First-principles data

## CoNi₂Al₃ in P2₁/m
LDA results
remark: doubtful: it includes the strain energy of another functional's geometry
enthalpy of formation: -0.65 eV per atom

## In₂GaP₂As in P3m1
LDA results
remark: doubtful: it includes the strain energy of another functional's geometry
enthalpy of formation: -0.22 eV per atom

## HgB₂CSi in Pmn2₁
PET-MAD-S 1.6 (machine-learned potential) results
enthalpy of formation: 0.41 eV per atom

## PbCdSSe in R3m
PBEsol results
enthalpy of formation: -0.46 eV per atom

## Sc2Ni2In in P4/mbm
PET-OMat-S (machine-learned potential) results
enthalpy of formation: -0.54 eV per atom

## α-cristobalite silica
PBEsol results
enthalpy of formation: -2.77 eV per atom
observed: formation enthalpy -906.9 kJ/mol (α-cristobalite, 298 K)

## ZrNbN₂ in P-6m2
PBEsol results
enthalpy of formation: -1.62 eV per atom

## W₆CoIr in Pm-3
LDA results
remark: doubtful: it includes the strain energy of another functional's geometry
enthalpy of formation: 0.10 eV per atom